formula	case	functional	volumetric mass density [g/cm3]	mean distance to the closest neighbouring atom [angstrom]	minimum first-shell distance around La [angstrom]	maximum first-shell La–neighbour separation r_max [angstrom]	strain averaged over the two transverse directions [%]
CsCl-type MgLa	-1% uniaxial strain along [001]	DFT-PBEsol	4.548	3.383	3.383	3.383	0.397